Computed values

[r²SCAN] cubic silicon (Fd-3m, #227), in biaxial tension in (100), equal strains in the plane, free along its normal: mean in-plane true stress (at 0.8% biaxial strain) = 1.45 GPa, mean in-plane true stress (at 2% biaxial strain) = 3.49 GPa, mean in-plane true stress (at 4% biaxial strain) = 6.55 GPa, mean in-plane true stress (at 6% biaxial strain) = 9.21 GPa, mean in-plane true stress (at 8% biaxial strain) = 11.4 GPa, mean in-plane true stress (at 10% biaxial strain) = 13.2 GPa
[r²SCAN] orthorhombic nickel monosilicide (Pnma, #62), MnP-type structure, axes b < a < c, in biaxial tension in (010), equal strains in the plane, free along its normal (remark: not well converged with the k-mesh, so an early peak may not be real): mean in-plane true stress (at 0.8% biaxial strain) = 1.02 GPa, mean in-plane true stress (at 2% biaxial strain) = 2.59 GPa, mean in-plane true stress (at 2.5% biaxial strain) = 3.09 GPa, mean in-plane true stress (at 2.8% biaxial strain) = 2.98 GPa, mean in-plane true stress (at 3% biaxial strain) = 2.88 GPa, mean in-plane true stress (at 3.5% biaxial strain) = 2.94 GPa
[GGA-PBEsol] cubic iridium (Fm-3m, #225), in biaxial tension in (100), equal strains in the plane, free along its normal (remark: past the first instability in r2SCAN): mean in-plane true stress (at 8% biaxial strain) = 35.8 GPa, mean in-plane true stress (at 10% biaxial strain) = 39.2 GPa, mean in-plane true stress (at 11.1% biaxial strain) = 39.8 GPa, mean in-plane true stress (at 12% biaxial strain) = 39.5 GPa, mean in-plane true stress (at 12.5% biaxial strain) = 38.4 GPa, mean in-plane true stress (at 13% biaxial strain) = 36.9 GPa
[RPBE] rhombohedral lithium tantalate (R3c, #161), LiNbO3-type structure, in biaxial tension in (10-10), equal strains in the plane, free along its normal: mean in-plane true stress (at 0.8% biaxial strain) = 1.91 GPa, mean in-plane true stress (at 2% biaxial strain) = 4.43 GPa, mean in-plane true stress (at 4% biaxial strain) = 7.13 GPa, mean in-plane true stress (at 5% biaxial strain) = 7.66 GPa
[r²SCAN] rhombohedral alumina (R-3c, #167), corundum-type structure, in biaxial tension in (10-10), equal strains in the plane, free along its normal: mean in-plane true stress (at 0.8% biaxial strain) = 4.22 GPa, mean in-plane true stress (at 2% biaxial strain) = 10.2 GPa, mean in-plane true stress (at 4% biaxial strain) = 18.9 GPa, mean in-plane true stress (at 6% biaxial strain) = 26.1 GPa, mean in-plane true stress (at 8% biaxial strain) = 31.8 GPa
[RPBE] cubic germanium (Fd-3m, #227), in biaxial tension in (100), equal strains in the plane, free along its normal: mean in-plane true stress (at 0.8% biaxial strain) = 0.86 GPa, mean in-plane true stress (at 2% biaxial strain) = 2.00 GPa, mean in-plane true stress (at 4% biaxial strain) = 3.67 GPa, mean in-plane true stress (at 6% biaxial strain) = 5.03 GPa, mean in-plane true stress (at 8% biaxial strain) = 6.08 GPa, mean in-plane true stress (at 10% biaxial strain) = 6.94 GPa
[RPBE] cubic carbon (Fd-3m, #227), in biaxial tension in (111), equal strains in the plane, free along its normal: mean in-plane true stress (at 12% biaxial strain) = 80.5 GPa, mean in-plane true stress (at 14% biaxial strain) = 85.1 GPa, mean in-plane true stress (at 16% biaxial strain) = 88.0 GPa, mean in-plane true stress (at 18% biaxial strain) = 89.5 GPa, mean in-plane true stress (at 20% biaxial strain) = 89.9 GPa, mean in-plane true stress (at 22% biaxial strain) = 89.2 GPa
[GGA-PBEsol] monoclinic gallium oxide (C2/m, #12), β-gallia-type structure, axes b < c < a, β = 104°, in biaxial tension in (001), equal strains in the plane, free along its normal (remark: past the first instability in r2SCAN): mean in-plane true stress (at 6% biaxial strain) = 17.9 GPa, mean in-plane true stress (at 8% biaxial strain) = 22.5 GPa, mean in-plane true stress (at 10% biaxial strain) = 25.8 GPa, mean in-plane true stress (at 10.5% biaxial strain) = 26.0 GPa, mean in-plane true stress (at 11% biaxial strain) = 25.9 GPa, mean in-plane true stress (at 11.5% biaxial strain) = 25.1 GPa
[r²SCAN] Ru (P63/mmc), in biaxial tension in (10-10), equal strains in the plane, free along its normal (remark: past the first instability in r2SCAN): mean in-plane true stress (at 6% biaxial strain) = 31.6 GPa, mean in-plane true stress (at 8% biaxial strain) = 37.7 GPa, mean in-plane true stress (at 10% biaxial strain) = 41.8 GPa, mean in-plane true stress (at 12% biaxial strain) = 44.3 GPa, mean in-plane true stress (at 13% biaxial strain) = 44.7 GPa, mean in-plane true stress (at 14% biaxial strain) = 44.3 GPa
[r²SCAN] TiSi2 (Fddd), C54 structure, axes b < a < c, in biaxial tension in (010), equal strains in the plane, free along its normal: mean in-plane true stress (at 0.8% biaxial strain) = 2.96 GPa, mean in-plane true stress (at 2% biaxial strain) = 6.95 GPa, mean in-plane true stress (at 4% biaxial strain) = 12.4 GPa, mean in-plane true stress (at 6% biaxial strain) = 16.5 GPa, mean in-plane true stress (at 8% biaxial strain) = 19.0 GPa
[r²SCAN] MoSi2 (I4/mmm), C11b structure, in biaxial tension in (100), equal strains in the plane, free along its normal: mean in-plane true stress (at 0.8% biaxial strain) = 4.04 GPa, mean in-plane true stress (at 2% biaxial strain) = 9.56 GPa, mean in-plane true stress (at 4% biaxial strain) = 17.4 GPa, mean in-plane true stress (at 6% biaxial strain) = 23.6 GPa, mean in-plane true stress (at 8% biaxial strain) = 28.0 GPa
[r²SCAN] cubic indium phosphide (F-43m, #216), in biaxial tension in (111), equal strains in the plane, free along its normal: mean in-plane true stress (at 0.8% biaxial strain) = 1.14 GPa, mean in-plane true stress (at 2% biaxial strain) = 2.71 GPa, mean in-plane true stress (at 4% biaxial strain) = 5.04 GPa, mean in-plane true stress (at 6% biaxial strain) = 6.99 GPa, mean in-plane true stress (at 8% biaxial strain) = 8.56 GPa, mean in-plane true stress (at 10% biaxial strain) = 9.79 GPa
[GGA-PBEsol] TiN (Fm-3m), in biaxial tension in (110), equal strains in the plane, free along its normal: mean in-plane true stress (at 0.8% biaxial strain) = 4.93 GPa, mean in-plane true stress (at 2% biaxial strain) = 11.7 GPa, mean in-plane true stress (at 4% biaxial strain) = 21.6 GPa, mean in-plane true stress (at 6% biaxial strain) = 30.0 GPa, mean in-plane true stress (at 8% biaxial strain) = 37.4 GPa
[r²SCAN] hexagonal aluminum nitride (P63mc, #186), wurtzite structure, in biaxial tension in (0001), equal strains in the plane, free along its normal: mean in-plane true stress (at 7.5% biaxial strain) = 25.2 GPa, mean in-plane true stress (at 7.8% biaxial strain) = 24.9 GPa, mean in-plane true stress (at 8% biaxial strain) = 7.47 GPa
[r²SCAN] trigonal silica (P3121, #152), α-quartz structure, in biaxial tension in (11-20), equal strains in the plane, free along its normal: mean in-plane true stress (at 0.8% biaxial strain) = 0.86 GPa, mean in-plane true stress (at 2% biaxial strain) = 2.10 GPa, mean in-plane true stress (at 4% biaxial strain) = 4.22 GPa, mean in-plane true stress (at 4.5% biaxial strain) = 4.76 GPa, mean in-plane true stress (at 5% biaxial strain) = 5.32 GPa, mean in-plane true stress (at 6% biaxial strain) = 7.27 GPa